Calculated properties

## Br6 Cd1 Mn2, neutral Br vacancy (V_Br) in a sheet, 36-atom supercell, referenced to the pure elements
DFT-PBEsol results
defect formation enthalpy ΔHf: 3.01 eV

## S2 Se6 Sn3 Ta1 (space group P3m1, No. 156), neutral Se-on-Sn antisite defect (Se_Sn) (site 3 of 3), 48-atom supercell, referenced to the pure elements
r2SCAN+D3(BJ) results
defect formation enthalpy ΔHf: 2.21 eV

## C3 Mo1 Si1 Ti1 (space group P3m1, No. 156), neutral C vacancy (V_C) (site 2 of 6), 48-atom supercell, referenced to the pure elements
DFT-HSE06 results
remark: doubtful: it includes the strain energy of another functional's geometry
defect formation enthalpy ΔHf: -0.36 eV

## Ni1 Zn6 (space group Cmcm, No. 63), neutral Zn vacancy (V_Zn) (next to 2 Ni and 7 Zn), Ni-rich environment, 28 atoms per supercell
DFT (LDA) results
remark: doubtful: it includes the strain energy of another functional's geometry
defect formation enthalpy ΔHf: 1.28 eV

## Pt5SSe8Te (space group P3m1), neutral Pt vacancy (site 2 of 5), 45-atom cell, from the pure elements
rev-vdW-DF2 results
defect formation enthalpy ΔHf: 2.38 eV

## Hf3 N5 Ti2 (space group I4/mmm, No. 139), neutral Hf vacancy (V_Hf) (site 2 of 2), 50-atom supercell, referenced to the pure elements
DFT-r2SCAN results
defect formation enthalpy ΔHf: 1.90 eV

## Hf3 S4 Te2 (space group P-3m1, No. 164), neutral Te vacancy (V_Te), 36-atom supercell, referenced to the pure elements
HSE06+D3(BJ) results
remark: doubtful: it includes the strain energy of another functional's geometry
defect formation enthalpy ΔHf: 3.49 eV

## BaAuIn3 (space group I4mm), neutral In vacancy (4-fold site), 25-atom cell, from the pure elements
DFT-PBEsol results
defect formation enthalpy ΔHf: 1.33 eV